{"formula": "olivine magnesium manganese silicate", "xc": "r2SCAN+U", "magnetic moment per atom [μB/atom]": 0.00}
{"formula": "CuMg3Cr8F48", "sg": "P-1", "xc": "r2SCAN+U+rVV10", "remark": "the magnetic order is undecided", "magnetic moment per atom [μB/atom]": 0.12}
{"formula": "Bi2Si3O9", "sg": "P63/m", "xc": "HSE06", "magnetic moment per atom [μB/atom]": 0.00}
{"formula": "Sc4C2Se", "sg": "R-3m", "xc": "r2SCAN", "remark": "the magnetic order is undecided", "magnetic moment per atom [μB/atom]": 0.05}
{"formula": "Nb25S48", "sg": "Cm", "xc": "r2SCAN+rVV10", "remark": "the magnetic order is undecided", "magnetic moment per atom [μB/atom]": 0.01}
{"formula": "Ag3AsSe3", "sg": "R3c", "xc": "r2SCAN", "magnetic moment per atom [μB/atom]": 0.00}
{"formula": "ordered BiSbTe1.5Se1.5", "sg": "R3m", "xc": "HSE06+D3", "magnetic moment per atom [μB/atom]": 0.00}
{"formula": "antifluorite distrontium silicide", "xc": "r2SCAN+rVV10", "magnetic moment per atom [μB/atom]": 0.00}
{"formula": "Sr2Pd3In", "sg": "R-3m", "xc": "r2SCAN", "magnetic moment per atom [μB/atom]": 0.00}
{"formula": "Hf2NbMn8Al", "sg": "P3m1", "xc": "r2SCAN", "magnetic moment per atom [μB/atom]": 0.42}
{"formula": "Pr3NSe3", "sg": "Pnma", "xc": "r2SCAN+rVV10", "remark": "4f moments left out", "magnetic moment per atom [μB/atom]": 0.00}
{"formula": "Tb3NbO7", "sg": "C2221", "xc": "r2SCAN", "remark": "4f moments left out", "magnetic moment per atom [μB/atom]": 0.00}
{"formula": "Cr3IrN", "sg": "Pm-3m", "xc": "r2SCAN", "magnetic moment per atom [μB/atom]": 0.34}
{"formula": "Na2HgTe2", "sg": "Ibam", "xc": "optB86b-vdW", "magnetic moment per atom [μB/atom]": 0.00}
{"formula": "Ti4CuN2", "sg": "Cmcm", "xc": "r2SCAN+rVV10", "magnetic moment per atom [μB/atom]": 0.00}
{"formula": "Mn2In2Ge", "sg": "P-3m1", "xc": "r2SCAN", "magnetic moment per atom [μB/atom]": 0.00}
{"formula": "Pt3P2S8", "sg": "P-3m1", "xc": "r2SCAN", "magnetic moment per atom [μB/atom]": 0.00}
{"formula": "Zr2Fe2Ni5", "sg": "C2/m", "xc": "r2SCAN", "magnetic moment per atom [μB/atom]": 0.67}
{"formula": "LaRuGa3", "sg": "Pm-3m", "xc": "r2SCAN+rVV10", "magnetic moment per atom [μB/atom]": 0.00}
{"formula": "NaPd2H2", "sg": "I4/mmm", "xc": "r2SCAN", "magnetic moment per atom [μB/atom]": 0.00}
{"formula": "TaPt3", "sg": "Pmmn", "xc": "r2SCAN", "magnetic moment per atom [μB/atom]": 0.00}
{"formula": "Li2Ta3N5", "sg": "C2/m", "xc": "PBEsol", "magnetic moment per atom [μB/atom]": 0.00}
{"formula": "Sr23CdNi24O72", "sg": "Cm", "xc": "r2SCAN+U", "magnetic moment per atom [μB/atom]": 0.00}
{"formula": "PuRh3", "sg": "Pm-3m", "xc": "r2SCAN", "magnetic moment per atom [μB/atom]": 0.00}